First-principles data

Task: estimate the r2SCAN+SOC + Boltzmann transport with a constant mean free path result for Pt₅Ba (P6/mmm) (r²SCAN geometry) (remark: not checked against measurements).
Answer: [ρ(B) − ρ(0)]/ρ(0) (orbital, B ⊥ J, mean of three axes, Bλ = 100 T nm) 2.3 %, [ρ(B) − ρ(0)]/ρ(0) (orbital, B ⊥ J, mean of three axes, Bλ = 1000 T nm) 60 %, orbital LMR at B × MFP = 100 T nm (mean of three axes) 0.73 % and orbital LMR at B × MFP = 1000 T nm (mean of three axes) 11 %

Task: estimate the optB88-vdW//rev-vdW-DF2 result for MoO₂Cl₂* on Si-terminated Mo₅Si₃(110) (remark: the same calculation in rev-vdW-DF2 missed its lab check).
Answer: ΔE_ads (negative for stable adsorption) -2.56 eV and formation energy (reference phases: Mo(s), HCl(g), H₂O(g), H₂(g)) -3.41 eV

Task: estimate the PBE0-D3(BJ)//ωB97X-D3(BJ) result for the gas-phase abstraction Ru(cymene)(tmm) + OH → Ru(cyclo[C(C(CH3)2)CHCHC(CH3)CHCH])(tmm) + H2O (cymene: p-cymene, tmm: trimethylenemethane) (remark: the same calculation in ωB97M-V missed its lab check on activation energies).
Answer: activation enthalpy ΔH‡ at 298 K for the doublet pathway from isolated reactants -42.8 kJ mol⁻¹

Q: What does r2SCAN+rVV10 with HSE06 band edges give for Fe at an interstitial site (Feᵢ) in 2H-tungsten diselenide (remark: a lower state may be missing; unreliable, as a larger cell changes the relaxation energy greatly)?
A: The Franck–Condon shift for hole capture at charge 0 is 0.19 eV and the mean phonon energy E_ph for capture of a hole by the 0 charge state is 25 meV.